Task: estimate the B2GP-PLYP-D3(BJ)//ωB97X-D3(BJ) result for the gas-phase dissociative electron attachment e⁻ + SiCpH3 → SiCpH2 + H⁻ (remark: not checked against measurements).
Answer: thermochemical threshold E_th(0 K) 3.31 eV